DFT results

HSE06 gives a pair made of Si at the B position and a missing N atom (SiB–VN) in c-BN (charge 0, spin 1, about C3v symmetry, nucleus: B with 4 N at 1.55 to 1.57 Å, 4.22 Å from the atom with the most spin, mean of 6 alike) (remark: in a test radical the isotropic part was over 25% off the all-electron value) an isotropic ¹¹B hyperfine coupling a of 6.07 MHz and an axial ¹¹B hyperfine coupling b (A∥ = a + 2b) of 1.02 MHz.